DFT results

* ordered In0.5Ga0.5Se (P-3m1, No. 164): PBE+D3(BJ) lattice constant a 3.893 Å, lattice constant c 16.41 Å, density 5.279 g/cm³, mean distance to the nearest neighbour 2.572 Å, mean spacing of the layers 8.206 Å
* ZrSn3AsTe7 (R-3m), middle pair: DFT (r2SCAN) (remark: doubtful: it includes the strain energy of another functional's geometry) interaction energy of the pair (negative for attraction) 0.020 eV
* Li2O5SiZr (P4/nmm, No. 129): hybrid DFT (HSE06) computed band gap 6.58 eV
* Cd3S2Se (Imm2, No. 44), (010) slab, 18.8-Å-thick slab: TPSS (remark: doubtful: it includes the strain energy of another functional's geometry) surface energy 0.34 J/m²